DFT results

At the r2SCAN shifted to the HSE06 gap level, SrPbTeO₆ (No. 163) shows a refractive index at 589 nm (E ⊥ c) of 1.98 and a refractive index for 589 nm light polarised parallel to the c-axis of 1.87.
According to r2SCAN shifted to the HSE06 gap, Zn2SnS4 (P-42m) has a refractive index at 589 nm (E ⊥ c) of 2.55 and a refractive index for 589 nm light polarised parallel to the c-axis of 2.52.